DFT results

* NiCo2S4 in Fd-3m, neutral S vacancy, 28-atom cell: DFT-r2SCAN density of states within about 0.4 eV of the Fermi level 0.616 states/eV per atom
* Ba2Ir3O8 in C2/m, (110) surface, 16.7 Å film: DFT (LDA) density of states within about 0.2 eV of the Fermi level 0.535 states/eV per atom
* Mg5Si3Sr2 in P4mm, neutral H interstitial, 30-atom cell, from the pure elements: DFT-r2SCAN formation energy -0.31 eV
* Ag2In2SSeTe2 in C2: TM (remark: doubtful: this method may have relaxed the cell to another structure than the given one) volume 28.4 Å³ per atom
* In4AlP4As in I-4m2, (100) surface, 6.2 Å film: DFT-r2SCAN electron affinity 4.62 eV
* Ta3Ti in P4/mmm: r2SCAN+SOC density of states within about 0.4 eV of the Fermi level 1.448 states/eV per atom
* ZnPSeS2 in C2/m: mTASK calculated band gap 3.27 eV
* Pb3Se2Te in P2/m, (110) surface, 11.4 Å film: mBEEF electron affinity 4.21 eV
* AlCu2Se4Zn in I-42m, neutral antisite Zn on the Se sublattice, 32-atom cell: DFT-HSE06 density of states within about 0.4 eV of the Fermi level 0.315 states/eV per atom
* Ta4NbC5 in I4/m, (001) surface, 4.4 Å film: DFT-HSE06 calculated band gap 0.00 eV
* Au2BrI in Cmme: HSE06+D3(BJ) calculated widest gap near the Fermi level 2.532 eV, calculated gap between filled and empty levels 2.532 eV
* In4AlP2Sb3 in C2, (100) surface, 4.9 Å film: HSE12s+SOC (remark: doubtful: the k-mesh, or the interpolation on it, may be too coarse) ionization energy 4.60 eV
* AlLaSi2(11-20) surface in P-3m1, 10.4 Å film: DFT-r2SCAN work function 3.57 eV
* Au8CuGe2 in C2/m, neutral Cu interstitial, 33-atom cell: WC (remark: doubtful: the cells may differ in a second way, such as a distortion that only some of them made, so their differences needn't come from the stated change) density of states within about 0.4 eV of the Fermi level 0.306 states/eV per atom
* Hf4GeC2P in P-6m2, Si substituting for C, 1 in 8: r2SCAN+SOC (remark: doubtful: it includes the strain energy of another functional's geometry) substitution energy 2.68 eV
* CdHg2Te3(010) surface in Cc, 6.9 Å film: HISS (remark: doubtful: it includes the strain energy of another functional's geometry) surface energy 0.24 J/m²